Simulation summary

TPSS gives a neutral As vacancy (next to 4 B) in InB5P3As3 (Cm) (36-atom cell, from the pure elements) (remark: doubtful: it includes the strain energy of another functional's geometry) an energy of formation of 3.69 eV.

HSE06 gives CoGaGe (F-43m) a calculated VBM–CBM gap of 0.00 eV.

SCAN+rVV10 gives Ni_Al^{0} (6-fold site) in inverse spinel nickel(II) aluminate (Imma) (28-atom supercell) a cell spin magnetic moment of 9 Bohr magnetons and a max. atomic spin moment m_s of 1.553 Bohr magnetons.

HSE06 gives Cd substituting for Zr in ZrGeO4 (I41/a) (1 in 4) a calculated largest energy gap near the Fermi level of 4.407 eV, a calculated energy separation between the highest filled and lowest empty states of 0.168 eV, a cell spin magnetic moment of 2 Bohr magnetons and a max. atomic spin moment m_s of 0.371 Bohr magnetons.

PBEsol+D3(BJ) gives Na3Sr3La3O2F16 (P1) (two solute atoms far from each other) a cell spin magnetic moment of 2 Bohr magnetons and a max. atomic spin moment m_s of 0.709 Bohr magnetons.

PBEsol gives In substituting for Sn (site 2 of 2) in Hf3Sn2S5Se5 (P3m1) (1 in 6) (remark: doubtful: it includes the strain energy of another functional's geometry) a substitution energy of 0.19 eV.

r2SCAN predicts that Ba2SrBr6 (P31m) has a calculated largest energy gap near the Fermi level of 4.180 eV and a calculated energy separation between the highest filled and lowest empty states of 4.180 eV.

HISS+SOC predicts that the (100) face of MgSe2 (C2/m) (9.2 Å thick film) has a calculated lowest direct band-gap energy E_dir of 0.942 eV.